Simulation summary

We ran r²SCAN on W incorporated on the Ga sublattice (W(Ga)) in zincblende AsGa (F-43m) (neutral charge state with 1 unpaired electron) and found that its d_W–As (4 nearest As) is 2.44 Å.